Computed values

Formula	Case	Functional	Remark	ΔE_B(O 1s, initial state) with respect to the pristine-film O average [eV]	O 1s BE shift (initial state only, same atom, defective minus pristine) [eV]
amorphous InGaZnO4 (cooled at 3 K/ps)	O atom (bonded to 1 In, 1 Ga and 2 Zn; 2.96 Å from the defect) at an O vacancy holding two H (charge 0; as two H on metals; the missing O was bonded to 2 In, 1 Ga and 1 Zn; nearest metals Ga at 1.7 Å, Zn at 2.0 Å, In at 2.2 Å, In at 2.6 Å and Zn at 3.3 Å)	DFT-r2SCAN	not checked against measurements; a learned potential made the glass; with the core hole its sign may differ	0.21	0.23